First-principles data

α-Bi2SeO5 in Aem2, neutral Vac_O (site 1 of 6), relative to the pure elements, supercell of 32 atoms | PBEsol+D3 (remark: doubtful: it includes the strain energy of another functional's geometry) | defect formation energy 1.94 eV
D019 ZrNi3 in P63/mmc, neutral Zr-on-Ni antisite, 24-atom cell, Ni-rich | LDA (remark: doubtful: it includes the strain energy of another functional's geometry) | defect formation energy 3.49 eV
rhombohedral Pb2SSe in R-3m, neutral Vac_Pb, relative to the pure elements, supercell of 28 atoms | LDA (remark: doubtful) | defect formation energy 2.24 eV
orthorhombic hafnium pentatelluride in Cmcm, neutral Vac_Hf, Te-rich environment, 36 atoms per supercell | r²SCAN+D3(BJ)-ATM (remark: doubtful: it includes the strain energy of another functional's geometry) | defect formation energy 1.55 eV
cubic Ca3Sr in Pm-3m, neutral Vac_Sr, Sr-rich environment, 32 atoms per supercell | GGA-PBEsol | defect formation energy 1.28 eV
In2GaAlN4 in Pm, neutral In-on-Ga antisite, 32-atom cell, from the pure elements | r²SCAN+D4 (remark: doubtful: it includes the strain energy of another functional's geometry) | defect formation energy 1.02 eV
Sn4S4SeTe3 in Cm, neutral Te vacancy (site 2 of 3), 24-atom cell, from the pure elements | GGA-PBEsol | defect formation energy 0.63 eV
hexagonal VSeTe in P-6m2, neutral H_i, relative to the pure elements, supercell of 24 atoms | PET-OMat-S (machine-learned potential) (remark: doubtful: it includes the strain energy of another functional's geometry) | defect formation energy -0.51 eV
fcc aluminum, neutral H_i, relative to the pure elements, supercell of 27 atoms | LAK (remark: doubtful: it includes the strain energy of another functional's geometry) | defect formation energy 0.92 eV
tetragonal HfZrTi2O8 in I-4, neutral Hf_Ti (site 2 of 2), relative to the pure elements, supercell of 24 atoms | SevenNet-0 (machine-learned potential) | defect formation energy -1.10 eV
monoclinic GeSi2N4 in P21/m, neutral Vac_N (site 4 of 4), relative to the pure elements, supercell of 28 atoms | PBE+D3(BJ) (remark: doubtful: it includes the strain energy of another functional's geometry) | defect formation energy 4.57 eV
orthorhombic SnSiO4 in C2221, neutral Vac_Si, relative to the pure elements, supercell of 24 atoms | GGA-PBEsol (remark: doubtful: it includes the strain energy of another functional's geometry) | defect formation energy 14.27 eV
β-gallium(III) selenide in Cc, neutral Vac_Se (site 2 of 3), Ga-rich environment, 30 atoms per supercell | PBE+rVV10L (remark: doubtful: it includes the strain energy of another functional's geometry) | defect formation energy 0.39 eV
Ta2O5 in Cmmm, neutral O interstitial, 28-atom cell, O-rich | GGA-PBEsol | defect formation energy 0.53 eV
monoclinic Al2PAs in Cm, neutral P_i, relative to the pure elements, supercell of 36 atoms | r²SCAN (remark: doubtful) | defect formation energy 3.77 eV
α-cesium chloride, neutral Cl_i, Cl-rich environment, 32 atoms per supercell | MACE-MPA-0 (machine-learned potential) | defect formation energy 0.49 eV
WMoS2Te2 in P3m1, neutral Mo-on-W antisite, 24-atom cell, from the pure elements | PET-OMat-S (machine-learned potential) (remark: doubtful: it includes the strain energy of another functional's geometry) | defect formation energy -0.42 eV
cubic LiMgPtSn in F-43m, neutral Mg_Sn, relative to the pure elements, supercell of 32 atoms | RPBE (remark: doubtful: it includes the strain energy of another functional's geometry) | defect formation energy -0.11 eV
orthorhombic RbAuSe in Cmcm, neutral Vac_Rb, (001) biaxial strain ε = +1.5%, 24-atom cell, relative to the pure elements | LDA (remark: doubtful: it includes the strain energy of another functional's geometry) | defect formation energy 3.57 eV
hexagonal close-packed yttrium, neutral Y_i, relative to the pure elements, supercell of 36 atoms | GGA-PBEsol | defect formation energy 2.54 eV
rhombohedral TiW2B6 in R-3m, neutral H_i, relative to the pure elements, supercell of 36 atoms | PET-OMAD-S (machine-learned potential) (remark: doubtful) | defect formation energy 2.06 eV
Ti2GaC MAX phase in P63/mmc, neutral Ga vacancy, 32-atom cell, from the pure elements | PET-OMAD-S (machine-learned potential) | defect formation energy 2.58 eV
rhombohedral CdBe4S3Se2 in R3m, neutral Be_S (site 1 of 3), relative to the pure elements, supercell of 40 atoms | r²SCAN+D3(BJ)-ATM | defect formation energy 7.35 eV
bcc tungsten, neutral C_i, relative to the pure elements, supercell of 32 atoms | PET-OMAD-S (machine-learned potential) | defect formation energy 1.78 eV